1. amorphous oxide with a metal composition of In:Ga:Zn = 1:2:1, O atom (bonded to 1 In, 1 Ga and 1 Zn at 1.78 to 2.02 Å), quenched structure 6, no defects: HSE06 on r²SCAN geometries (remark: such values missed their lab check; a learned potential made the glass) C_Q(¹⁷O) 6.26 MHz
2. lone tantalum adatom on monolayer MoTe2: HSE06+D3(BJ)//r²SCAN+rVV10 (remark: the same calculation in r2SCAN+rVV10 missed its lab check on metal adatoms; the adatom is metastable, as it's lower once it enters or rearranges the surface; the program warned about an electronic state) E_ads (vs. isolated atom, negative = bound) -2.532 eV
3. 4H-silicon carbide (space group P63mc), C self-interstitial complexed with S on the C site, 4H polytype, charge +1, spin 1/2, on the hexagonal site of C, about C1 symmetry, nucleus: C with 4 Si at 1.86 to 1.89 Å, 2.69 Å from the atom with the most spin: HSE06 principal ¹³C hyperfine coupling constant of smallest magnitude 22.6 MHz, ¹³C hyperfine tensor eigenvalue with the second-largest absolute value 22.9 MHz, principal ¹³C hyperfine coupling constant of largest magnitude 31.6 MHz, core spin-polarisation contribution to the ¹³C Fermi contact term -2.27 MHz
4. AlN (aluminum nitride), H in an interstitial position complexed with Be on the Al site, N↑ − N↓ equivalent to 1 μB at q = -1 and 0 μB at q = -2: HISS (remark: one charge is never the lowest (negative U); the pair isn't bound at some charges; such values missed their lab check) relaxation energy in charge state -1, from the equilibrium geometry of charge state -2 1.42 eV, Huang–Rhys factor in charge state -1, starting from the geometry of charge state -2 20, energy of the effective phonon mode at charge -1, 1D configuration coordinate for the -1/-2 transition 68 meV, relaxation energy in charge state -2, from the equilibrium geometry of charge state -1 1.79 eV, Huang–Rhys factor in charge state -2, starting from the geometry of charge state -1 22, energy of the effective phonon mode at charge -2, 1D configuration coordinate for the -1/-2 transition 79 meV